Simulation summary

formula & space group & system & theory & remark & result \\
\hline
the reaction Ir(CH3C(O)CHC(CH2)O)(CO)2* → Ir(CO)2* + CH3C(O)CHC(CH2)O* on Si-terminated IrSi(011) (axes b < a < c) & - & - & harmonic transition-state theory on r²SCAN+rVV10//rev-vdW-DF2 & the same calculation in rev-vdW-DF2 missed its lab check on barriers & log10 of the backward rate constant in s⁻¹ (300 °C, per site at unit coverages) -4.5 \\
gaseous PdCp(OH) & - & name: (cyclopentadienyl)(hydroxo)palladium & r²SCAN-D4//ωB97X-D3(BJ) & a ground state's spin is unsure & electronic energy of the singlet relative to the triplet 0.19 eV \\
Si & Fd-3m & substitutional Ni on the Si site at the 90° Shockley partial dislocation, Burgers vector 1/6⟨112⟩, line along ⟨110⟩, glide plane (111), core structure: glide set, with the double-period reconstruction, one defect per 15.4 Å of line & r2SCAN meta-GGA & this method missed its lab check & binding energy to the dislocation (positive if they attract, Fermi level at mid-gap, charge 0 at the core and -1 in the bulk) 1.14 eV; binding energy to the dislocation (positive if they attract, charge 0) 1.11 eV; binding energy to the dislocation (positive if they attract, charge -1) 1.07 eV \\
originally adsorbate-free Ge(100) with buckled dimer rows in p(2×2) order, with 12.5 Br nm⁻² added by adsorption & - & reaction HBr(g) → Br(surface) + 1/2 H2(g), periodic surface cell, 1.28 nm² in area & r²SCAN+rVV10 & this method missed its lab check on metals; a rebuilt layer, which a real surface needn't reach & mean reaction energy (from zero up to this coverage) -0.97 eV \\
TiSi₂ & Fddd & point defect W_Si & r2SCAN meta-GGA & - & Bader charge of W -0.28 e; magnetic moment of W 0.0 μB; relaxation volume 5.6 Å³; shortest W-Ti distance 2.58 Å; shortest W-Si distance 2.61 Å \\
monoclinic HfO₂ & P2₁/c & (Hᵢ + Hᵢ) complex, charge -1, spin 1/2, about Ci symmetry, nucleus: Hf with 2 H at 2.05 to 2.49 Å and 7 O at 2.07 to 2.28 Å, 2.05 Å from the atom with the most spin, mean of 2 alike & HSE06 hybrid DFT & hardly checked against measurements for such a metal; this charge is never the stable one; the orbital term is left out, and may be large; the isotropic part lacks core polarization & isotropic ¹⁷⁷Hf hyperfine coupling a 65.0 MHz; axial ¹⁷⁷Hf hyperfine coupling b (A∥ = a + 2b) 8.86 MHz \\
Ta(NMe2)5 adsorbed on α-cristobalite SiO2(101) with 4.9 single silanols per nm² & - & coverage 0.61 per nm², reacted: TaC10H31N5 (with H from the surface, on O) & RPBE-D3//r²SCAN+rVV10 & the same calculation in r2SCAN+rVV10 missed its lab check; other products may be lower & reactive adsorption energy from the gas (negative if exothermic) -1.64 eV \\
electron-impact ion-pair formation from gas-phase FeBr₂(CO) producing FeBr₂⁻ and CO⁺ & - & - & B2GP-PLYP-D3(BJ)//ωB97X-D3(BJ) & not checked against measurements; spin-contaminated & thermochemical threshold energy at 0 K 12.44 eV \\
inward diffusion of B at the ferromagnetic Co(0001) surface & - & 2.1 B atoms/nm², from its most stable site up to 2.15 Å deep to that 2.15 to 4.3 Å deep & BEEF-vdW + harmonic transition-state theory on rescaled rev-vdW-DF2 geometries and vibrations & not checked against measurements; a lower route may have been missed & log10 of the rate constant in s⁻¹ (200 °C) -6.3; log10 of the rate constant in s⁻¹ (300 °C) -3.0; log10 of the rate constant in s⁻¹ (400 °C) -0.6 \\
rearranged, otherwise bare β-Ga₂O₃(010) slab with H adatoms at an areal density of 7.3 nm⁻² & - & periodic surface cell, 1.37 nm² in area & RPBE//r²SCAN+rVV10 & a rebuilt layer, which a real surface needn't reach & shift of the vacuum level from the unmodified surface (against the potential deep in the slab) -1.52 eV \\
TaC & Fm-3m & point defect Hᵢ, most favorable position, H 1-fold coordinated by C, with respect to H in gaseous H₂ & RPBE on rescaled r²SCAN geometries & not checked against measurements & solution energy (without zero-point energy) 2.27 eV; solution energy (with zero-point energy from r2SCAN) 2.43 eV \\
S impurity at the Σ7 (21-30)[0001] symmetric tilt grain boundary in hexagonal close-packed Ru & - & solute on the roomiest Ru site, 0.61 nm² of boundary per solute atom & r2SCAN meta-GGA & this method missed its lab check & segregation energy from a substitutional site in bulk Ru (negative if bound) -1.37 eV \\